{"compound": "NiAs-type PtSn", "space_group": "No. 194", "system": "Fe substitutional on Pt, 1 in 16", "method": "HSE06", "remark": "doubtful", "net spin moment of the cell [μB]": 2.474}
{"compound": "MnTe₂", "space_group": "No. 164", "system": "two-dimensional (2D) nanosheet, 1 layer", "method": "rVV10", "net magnetic moment [μB per atom]": 0.90}